CsTl2NbTe4 (space group I-42m), (001) surface, 9.0 Å film by HSE => ionization potential (IP) 5.76 eV
Y2Sc3GaN6 (space group C2/m), (100) surface, 20.6 Å film by vdW-DF-cx => ionization potential (IP) 2.82 eV
trigonal ordered Sc<sub>0.5</sub>Al<sub>0.5</sub>N(11-20) slab (space group P3m1), 8.3 Å film by GGA-PBEsol => ionization potential (IP) 4.58 eV
orthorhombic AlIn<sub>3</sub>ScN<sub>5</sub>(100) slab (space group Imm2), 5.1 Å film by r²SCAN (remark: doubtful: the cell's symmetry or starting geometry may have kept it from a lower structure) => ionization potential (IP) 4.43 eV
triclinic CoLaN<sub>3</sub>(100) slab (space group P-1), 8.1 Å film by BLYP => ionization potential (IP) 2.38 eV
Si2CGe (space group C2), (100) surface, 12.0 Å film by LDA => ionization potential (IP) 5.04 eV
Sr2CN2F2 (space group P-3m1), (10-11) surface, 9.6 Å film by SCAN+rVV10 => ionization potential (IP) 4.84 eV
TlMoOCl<sub>4</sub>, two-dimensional structure by HSE03 => ionization potential (IP) 7.13 eV
trigonal Zn<sub>2</sub>Hg<sub>2</sub>SeTe<sub>3</sub>(11-20) slab (space group P3m1), 8.7 Å film by GGA-PBEsol => ionization potential (IP) 5.30 eV
Ag2ZrCl6 (space group R-3), (0001) surface, 17.5 Å film by HSE => ionization potential (IP) 8.07 eV
orthorhombic CuAsTe<sub>3</sub>(100) slab (space group Cmc2<sub>1</sub>), 8.5 Å film by LDA => ionization potential (IP) 4.74 eV
monoclinic SnMgPAs(010) slab (space group Cc), 4.2 Å film by optPBE-vdW => ionization potential (IP) 5.69 eV
SrO2 (space group Immm), (100) surface, 14.7 Å film by HSE => ionization potential (IP) 4.19 eV
WMo2S5Te (space group Cm), sheet, 3 layers by HSE06+D3(BJ) (remark: doubtful) => ionization potential (IP) 3.97 eV
CaZrO3, (010) film, about 10 Å thick (on the ordered crystal's own axes), with Mg for the outermost Ca by HSE => ionization potential (IP) 6.09 eV
trigonal Zn<sub>2</sub>CdS<sub>2</sub>Te(11-20) slab (space group P3m1), 4.1 Å film by SG4 => ionization potential (IP) 5.71 eV
CsBaIrH6 (space group F-43m), (110) surface, 5.8 Å film by WC => ionization potential (IP) 3.95 eV
monoclinic MoWS<sub>2</sub>Te<sub>2</sub> (space group P2/m), two-dimensional structure, 3 layers by r2SCAN+D3(BJ)-ATM (remark: doubtful) => ionization potential (IP) 3.83 eV
orthorhombic Ga<sub>3</sub>NPAs(010) slab (space group Imm2), 3.7 Å film by HSEsol => ionization potential (IP) 5.18 eV
AgRbS<sub>3</sub>, (001)-oriented film, about 10 Å thick (on the ordered crystal's own axes) by HSE => ionization potential (IP) 5.13 eV
monoclinic SiO<sub>2</sub>(001) slab (space group P2<sub>1</sub>/c), 4.1 Å film by r2SCAN+D3(BJ)-ATM => ionization potential (IP) 8.75 eV [experiment: SiO2 (amorphous): ionisation energy 9.4 eV]
orthorhombic HgCd<sub>4</sub>S<sub>3</sub>Se<sub>2</sub>(100) slab (space group Imm2), 8.4 Å film by HSEsol => ionization potential (IP) 6.40 eV
monoclinic BiSb<sub>3</sub>Se<sub>4</sub>Te<sub>2</sub> (space group Cm), two-dimensional structure, 2 layers by rVV10 => ionization potential (IP) 5.46 eV
tetragonal ordered PbS<sub>0.6</sub>Se<sub>0.4</sub>(110) slab (space group I4/mmm), 12.0 Å film by rev-vdW-DF2 => ionization potential (IP) 4.52 eV
trigonal In<sub>4</sub>NP<sub>3</sub>(11-20) slab (space group P3m1), 4.0 Å film by BEEF-vdW => ionization potential (IP) 5.61 eV
beta-GaNaO<sub>2</sub>(010) slab, 3.6 Å film by PBEsol+D3 => ionization potential (IP) 5.25 eV
monoclinic PtTeSe<sub>4</sub> (space group C2/m), two-dimensional structure, 2 layers by EV93 => ionization potential (IP) 4.73 eV
cubic IrNaK<sub>2</sub>H<sub>6</sub>(110) slab (space group Fm-3m), 11.3 Å film by GGA-PBEsol => ionization potential (IP) 4.18 eV
rhombohedral MnCa<sub>2</sub>I<sub>6</sub> (space group R-3), two-dimensional structure, 2 layers by LDA => ionization potential (IP) 6.10 eV
monoclinic CaSe<sub>2</sub>O<sub>5</sub>(001) slab (space group C2/c), 8.0 Å film by GGA-PBEsol => ionization potential (IP) 6.45 eV
rhombohedral PtSSe (space group R-3m), two-dimensional structure, 4 layers by optB88-vdW => ionization potential (IP) 5.55 eV
WMoSe2Te2 (space group C2/m), sheet, 1 layer by LDA (remark: doubtful) => ionization potential (IP) 5.65 eV